Simulation summary

Within rev-vdW-DF2, Si₂H₆* → SiH₃SiH₂* + H* on Mo(110) already carrying 8.9 × 10¹⁴ Cl adatoms/cm² (lateral cell area: 1.12 nm²) (remark: this method missed its lab check on clean surfaces' barriers; an adsorbed state may be short-lived; the layer rearranges into a higher form than its reference, and a lower one may exist; the barrier may be far too high, as the top wasn't joined to the reactant; getting through the layer probably has a higher barrier; no saddle, as the path falls straight to the products) is found to have a maximum energy along the proposed reaction path, relative to the adsorbed reactant of 0.57 eV.